DFT results

In the lab, AlSb (F-43m) shows a zone-centre LO phonon of 339.6 cm⁻¹ (Raman). Calculations on AlSb in F-43m with r2SCAN+rVV10 and r2SCAN yield a strongest infrared line of 317 cm-1, a strongest infrared line's intensity of 450 km/mol, a total infrared intensity of 450 km/mol and a highest polar longitudinal frequency of 337 cm-1.

Calculations on Ag3SbS4 in Pmn21 with DFT-r2SCAN yield a strongest infrared line of 335 cm-1, a strongest infrared line's intensity of 359 km/mol, a total infrared intensity of 1484 km/mol and a highest polar longitudinal frequency of 364 cm-1.

With r2SCAN+U and HSE06, we obtain for dipotassium nickel tetrafluoride in I4/mmm a strongest infrared line of 456 cm-1, a strongest infrared line's intensity of 363 km/mol, a total infrared intensity of 1234 km/mol and a highest polar longitudinal frequency of 512 cm-1.

Calculations on Ni2Mo3O8 in P63mc with r2SCAN+U and HSE06 yield a strongest infrared line of 486 cm-1, a strongest infrared line's intensity of 2038 km/mol, a total infrared intensity of 8786 km/mol and a highest polar longitudinal frequency of 838 cm-1.

Calculations on Ho2O2(CN2) in P-3m1 with DFT-r2SCAN yield a strongest infrared line of 2137 cm-1, a strongest infrared line's intensity of 3518 km/mol, a total infrared intensity of 7237 km/mol and a highest polar longitudinal frequency of 2233 cm-1.

Calculations on half-Heusler YNiBi in F-43m with DFT-r2SCAN yield a strongest infrared line of 180 cm-1, a strongest infrared line's intensity of 337 km/mol, a total infrared intensity of 359 km/mol and a highest polar longitudinal frequency of 192 cm-1.

With r2SCAN+rVV10 and r2SCAN, we obtain for SnGeS2 in Pmn21 a strongest infrared line of 188 cm-1, a strongest infrared line's intensity of 898 km/mol, a total infrared intensity of 2619 km/mol and a highest polar longitudinal frequency of 331 cm-1.

Calculations on yttrium manganate in P63cm with r2SCAN+U and HSE06 yield a strongest infrared line of 245 cm-1, a strongest infrared line's intensity of 1299 km/mol, a total infrared intensity of 4762 km/mol and a highest polar longitudinal frequency of 774 cm-1.

With r2SCAN+rVV10 and r2SCAN, we obtain for RbDyZnTe3 in Cmcm a strongest infrared line of 106 cm-1, a strongest infrared line's intensity of 241 km/mol, a total infrared intensity of 801 km/mol and a highest polar longitudinal frequency of 196 cm-1.

With DFT-r2SCAN, we obtain for TmN in Fm-3m a strongest infrared line of 197 cm-1, a strongest infrared line's intensity of 4200 km/mol, a total infrared intensity of 4200 km/mol and a highest polar longitudinal frequency of 556 cm-1.

Calculations on CaAlTaO5 in C2/c with DFT-r2SCAN yield a strongest infrared line of 563 cm-1, a strongest infrared line's intensity of 1423 km/mol, a total infrared intensity of 8854 km/mol and a highest polar longitudinal frequency of 898 cm-1.

With DFT-r2SCAN, we obtain for SrLaMnN4 in P21/m a strongest infrared line of 828 cm-1, a strongest infrared line's intensity of 1291 km/mol, a total infrared intensity of 5468 km/mol and a highest polar longitudinal frequency of 918 cm-1.